At the DD-PBE0 level, interstitial O in amorphous InGaZnO4 of low density (5.24 g/cm³) (at a site where it rests at charge 0 as a peroxide ion, with O bonded to Ga at 1.93 Å, In at 2.28 Å, and O bonded to Zn at 1.96 Å, In at 2.22 Å) (remark: a learned potential made the glass; not checked against measurements, and a related check on crystals missed; a single hole may be bound too weakly; one site in one model; a lower form of another sort isn't counted) shows a (-/0) charge transition level below the CBM of 1.08 eV, a (2-/-) charge transition level below the CBM of 1.69 eV, a (-/0) charge transition level above the VBM of 2.59 eV and a (2-/-) charge transition level above the VBM of 1.97 eV.